KZnP (P63/mmc, #194) was studied in r²SCAN, where its lowest zone-center optical phonon frequency (negative if imaginary) equals 60.15 cm-1. La2TiVO6 (Fm-3m, #225) was studied in GGA-PBEsol (remark: doubtful: two programs disagree under PBEsol), where its maximum spin magnetic moment on a single atom equals 1.036 μ_B. Within revPBE, NaNbS2 (P63/mmc) (+3% biaxial strain in the (10-10) plane) is found to have an E(ε) − E(0) of 14.42 meV per atom and an average in-plane normal stress (+ tensile, − compressive) of 4.095 GPa. KBiO2 (R-3m, #166) (at 5 GPa) was studied in PET-MAD-S 1.6 (machine-learned potential) (remark: without LO-TO splitting), where its highest optical phonon frequency at Γ equals 433 cm-1. ilmenite-type ZnSnO3 (R-3) (+0.5% biaxial strain in the (0001) plane) was studied in GGA-PBE, where its average volume per atom equals 12.1 Å3/atom. Within PBE+D3(BJ), InSbSe2Te (R3m, #160) (on the lattice of BiSbSe2Te) is found to have a lowest zone-center optical phonon frequency (negative if imaginary) of 37.39 cm-1. MnCo2 (P-3m1, #164) (-1% uniaxial strain along [1-100]) was studied in GGA-PBEsol, where its unit cell dimension a equals 2.406 angstrom, its cell length c equals 5.965 angstrom, its theoretical density equals 9.526 g/cc, its mean NN distance equals 2.406 angstrom, its minimum first-shell distance around Co equals 2.406 angstrom and its first-shell Co bond distance (max.) equals 2.470 angstrom. SiGe (I-4m2) (+2% uniaxial strain along [110]) was studied in Tersoff (force field), where its average volume per atom equals 21.5 Å3/atom. Within RPBE, YPdInO4 (I4mm, #107) (remark: doubtful: it includes the strain energy of another functional's geometry) is found to have a formation energy from the elements of -1.72 eV per atom. Within r²SCAN, ordered Ga0.25Sc0.5Al0.25N (P2/m, #10) is found to have an average volume per atom of 10.1 Å3/atom. Within r2SCAN+rVV10, a sheet of WSeTe (-1.2% biaxial strain in its plane) is found to have a CBM depth below vacuum of 3.53 eV. LuFe2Pb2 (I4/mmm, #139) was studied in GGA-PBEsol, where its average DOS within approximately ±0.2 eV of the Fermi level equals 0.697 states/eV per atom, its spin polarisation near the Fermi level equals -10.05 % and its maximum spin magnetic moment on a single atom equals 2.429 μ_B.